First-principles data

Crystal	Space group	Functional	Remark	Formation energy from the elements [eV/atom]	experiment
ordered Ba2Mg0.5Cd0.5Sn	R-3m, rhombohedral	LDA	doubtful: it includes the strain energy of another functional's geometry	-0.47	-
CuVP2S6	C2, monoclinic	rev-vdW-DF2	-	-0.48	-
marcasite CrSb2	-	LDA	-	0.16	-
TiGeC2	P63mc, hexagonal	LDA	-	0.23	-
BaEu3I8	I4/mmm, tetragonal	PBE+U	-	-1.92	-
Mg3GeO4	Cm	rev-vdW-DF2	-	-2.40	-
Nb2O5	Pmm2, orthorhombic	WC	doubtful: it includes the strain energy of another functional's geometry	-2.69	Nb2O5 (phase not stated): formation enthalpy = -1905 kJ/mol, or -2.821 eV/atom (298 K)
RuNiSi2	Pmn21, orthorhombic	r2SCAN+rVV10	doubtful: it includes the strain energy of another functional's geometry	-0.59	-
ordered Zn0.5Hg0.5Se0.5Te0.5	P3m1, trigonal	LDA	doubtful: it includes the strain energy of another functional's geometry	-0.29	-
PbZnTe2	R3m	MACE-MPA-0 (machine-learned potential)	-	-0.33	-
IrNi2Si6	P-3m1, trigonal	PET-OMat-S (machine-learned potential)	-	-0.39	-
Cd2HgS2Se	P3m1, trigonal	vdW-DF	-	-0.62	-